Crystal	Symmetry	Case	Functional	Result
CaLa2Li3	P4/mmm	-	HISS	density of states N(E) averaged over approximately E_F ± 0.2 eV 0.941 states/eV per atom
molybdenum mononitride (MoN)	P63/mmc, #194	ε_biax = -2.4% in the (10-10) plane	rMS-RPBEl	density of states N(E) averaged over approximately E_F ± 0.2 eV 0.360 states/eV per atom; ΔE vs. the undeformed cell 29.55 meV atom⁻¹; average in-plane stress (σ_xx + σ_yy)/2 (tensile > 0) -19.65 GPa
TaRuNiCu	Pmmm	-0.8% biaxial strain in the (001) plane	PBEsol	density of states N(E) averaged over approximately E_F ± 0.2 eV 0.207 states/eV per atom; mean carrier speed at the Fermi energy 3.951 10⁵ m/s; ΔE vs. the undeformed cell 2.279 meV atom⁻¹; average in-plane stress (σ_xx + σ_yy)/2 (tensile > 0) -3.582 GPa
HfVWSi6	Fmm2, #42	-	r2SCAN	density of states N(E) averaged over approximately E_F ± 0.2 eV 0.231 states/eV per atom
Pd3HfSe5	R3, #146	-	optB88-vdW	density of states N(E) averaged over approximately E_F ± 0.2 eV 0.265 states/eV per atom
Hf2ZrTaN4	Pmm2, #25	-	HSE06	density of states N(E) averaged over approximately E_F ± 0.2 eV 0.308 states/eV per atom
Co2Ni3Ag	P4/mmm	+1.5% biaxial strain in the (001) plane, other dimensions held	LDA	density of states N(E) averaged over approximately E_F ± 0.2 eV 1.121 states/eV per atom; spin polarisation of the electronic states near the Fermi level -73.02 %; maximum local spin moment 1.821 Bohr magnetons
Mo5Ru3	P4/mmm, #123	fixed Ta5Ru3 cell	r2SCAN	density of states N(E) averaged over approximately E_F ± 0.2 eV 1.257 states/eV per atom
Heusler TaRu2Al	Fm-3m	-	r2SCAN+SOC	density of states N(E) averaged over approximately E_F ± 0.2 eV 0.018 states/eV per atom
Y3PdAg2	P4/mmm, #123	at 0.5 GPa	HSE06	density of states N(E) averaged over approximately E_F ± 0.2 eV 0.642 states/eV per atom
In3AlN3P	P3m1, #156	-	HISS+SOC	density of states N(E) averaged over approximately E_F ± 0.2 eV 0.046 states/eV per atom
LaNiAl3	I-4m2, #119	fixed LaNiGa3 cell	LAK	density of states N(E) averaged over approximately E_F ± 0.2 eV 0.494 states/eV per atom